First-principles data

Calculations on a pair made of a Na substitutional on Mg and a N substitutional on O in rock-salt MgO (charge +3, spin 1/2, about C1 symmetry, nucleus: Na with 5 O at 2.13 to 2.27 Å and 1 N at 2.31 Å, part of the defect, 2.31 Å from the atom with the most spin) with PBEsol on HSE06 geometries yield a quadrupole coupling eQVzz/h of ²³Na of 3.41 MHz and a net spin on the atom (in its Voronoi cell) of 0.002 electrons.